Calculated properties

Calculations on a phosphorus substitutional on nitrogen (P(N)) in VTi3C3N (space group R3m) (on 1 of 4 sublattice sites) with DFT (PBEsol) yield a density of states within about 0.4 eV of the Fermi level of 0.342 states/eV per atom.

With DFT (r2SCAN), we obtain for a tantalum substitutional on niobium (TaNb) (next to 2 Hf, 10 Nb and 2 Ti) in HfTiNb6 (space group Cmmm) (on 1 of 24 sublattice sites) a density of states within about 0.4 eV of the Fermi level of 1.447 states/eV per atom.